Crystal	System	Method	Remark	Result
surface dissociation step COOH* + * → CO2* + H* on Al/Sc-terminated Al3Sc(111)	-	harmonic transition-state theory on rev-vdW-DF2	this method missed its lab check on barriers	log10 of the forward rate constant in s⁻¹ at 200 °C 7.5; log10 of the forward rate constant in s⁻¹ at 300 °C 8.5; log10 of the forward rate constant in s⁻¹ at 400 °C 9.3; log10 of the reverse rate constant in s⁻¹ at 300 °C, per site at unit coverages 0.4
the reaction EtCpH* → (EtCp)* + H* on Si-terminated NiSi2(111)	EtCpH: 1-ethylcyclopentadiene	harmonic transition-state theory on optB88-vdW//rev-vdW-DF2	the same calculation in rev-vdW-DF2 missed its lab check on barriers	log10 of the forward rate constant in s⁻¹ at 200 °C 4.3; log10 of the forward rate constant in s⁻¹ at 300 °C 6.0; log10 of the forward rate constant in s⁻¹ at 400 °C 7.3; log10 of the reverse rate constant in s⁻¹ at 300 °C, per site at unit coverages 5.3; log10 of the fraction of gas-phase collisions with the surface that lead to reaction at 300 °C -0.3
surface dissociation step CH3CH(CH2)CH3* + * → CH3C(CH2)CH3* + H* on Al/Co-terminated CoAl(110)	-	harmonic transition-state theory on RPBE//rev-vdW-DF2	-	log10 of the forward rate constant in s⁻¹ at 200 °C 8.9; log10 of the forward rate constant in s⁻¹ at 300 °C 9.4; log10 of the forward rate constant in s⁻¹ at 400 °C 9.8; log10 of the reverse rate constant in s⁻¹ at 300 °C, per site at unit coverages 6.0
surface reaction Rh(acac)2(ads) + H(ads) → Rh(acac)(ads) + Hacac(ads) on Rh(111)	Hacac: acetylacetone (enol), acac: acetylacetonate	harmonic transition-state theory on r2SCAN+rVV10//rev-vdW-DF2	the same calculation in rev-vdW-DF2 missed its lab check on barriers; only an estimate, as no saddle converged; the slab's lower magnetic state isn't used	log10 of the site-normalized forward rate constant in s⁻¹ at unit coverages, 200 °C -6.8; log10 of the site-normalized forward rate constant in s⁻¹ at unit coverages, 300 °C -2.9; log10 of the site-normalized forward rate constant in s⁻¹ at unit coverages, 400 °C -0.1; log10 of the reverse rate constant in s⁻¹ at 300 °C, per site at unit coverages 6.5
the reaction CH2CHC* → CH2* + CHC* on Si-terminated PtSi(011) (axes b < a < c)	-	harmonic transition-state theory on optB88-vdW//rev-vdW-DF2	the same calculation in rev-vdW-DF2 missed its lab check on barriers	log10 of the forward rate constant in s⁻¹ at 200 °C 0.0; log10 of the forward rate constant in s⁻¹ at 300 °C 2.6; log10 of the forward rate constant in s⁻¹ at 400 °C 4.4; log10 of the reverse rate constant in s⁻¹ at 300 °C, per site at unit coverages 6.1
the reaction Cu(CH3)* → Cu* + CH3* on Cu(111)	-	harmonic transition-state theory on optB88-vdW//rev-vdW-DF2	the same calculation in rev-vdW-DF2 missed its lab check on barriers	log10 of the forward rate constant in s⁻¹ at 200 °C 6.8; log10 of the forward rate constant in s⁻¹ at 300 °C 7.7; log10 of the forward rate constant in s⁻¹ at 400 °C 8.4; log10 of the reverse rate constant in s⁻¹ at 300 °C, per site at unit coverages 10.9
RuO(C6H6)(ads) → Ru(C6H6)(ads) + O(ads) on the Ru(10-11) surface	-	harmonic transition-state theory on RPBE//rev-vdW-DF2	close to its periodic image, so may depend on the cell's size	log10 of the forward rate constant in s⁻¹ at 200 °C 9.4; log10 of the forward rate constant in s⁻¹ at 300 °C 10.1; log10 of the forward rate constant in s⁻¹ at 400 °C 10.5; log10 of the reverse rate constant in s⁻¹ at 300 °C, per site at unit coverages 9.1
the reaction Al(acac)(CH3)* → Al(acac)* + CH3* on Al-terminated θ-CuAl2(001)	acac: acetylacetonate	harmonic transition-state theory on r2SCAN+rVV10//rev-vdW-DF2	the same calculation in rev-vdW-DF2 missed its lab check on barriers	log10 of the forward rate constant in s⁻¹ at 200 °C -1.6; log10 of the forward rate constant in s⁻¹ at 300 °C 1.1; log10 of the forward rate constant in s⁻¹ at 400 °C 3.0